Computed values

Fe5NiSi2 (P-4m2) was studied in DFT-r2SCAN, where its energy of formation equals -0.28 eV per atom.

Ti2CuB2 (Cmmm) was studied in DFT-r2SCAN, where its interband ε2 (3 eV) equals 14 and its interband ε2 (5 eV) equals 9.3.

iron metagermanate (C2/c) was studied in r2SCAN+U, where its net moment equals 0.00 μB per atom.

Within r2SCAN+rVV10, Fr2DyAgCl6 (Fm-3m) is found to have a highest NQR line (Cl) of 5.65 MHz.